When a freestanding ZrO2 membrane with (101) faces and 8 cation layers, derived from the polar oIII polymorph (Pca2_1) (polar axis c, at +3% biaxial strain, bare) is calculated with r2SCAN+rVV10 (remark: not checked against measurements; includes the effect of the field from its faces' net charge; it may have no barrier to the lower form; only metastable), the E − E_min (E_min: lowest energy found for this film) is 35 meV per cation.